Simulation summary

## Eu2BiSb2 (Immm), at 0.5 GPa
PBEsol results
longest Eu–neighbour distance in the first coordination sphere: 3.349 Å
relative change in volume ΔV/V0: -1.000 %